DFT results

1. magnesium at the [1-10] tilt Σ3 (112) symmetric coincidence-site-lattice grain boundary in BCC Mo, Mo-site substitution at the site of greatest compression, GB area per solute 0.73 nm²: r2SCAN (remark: this method missed its lab check) segregation energy relative to a substitutional site in bulk Mo (negative = favorable segregation) 0.13 eV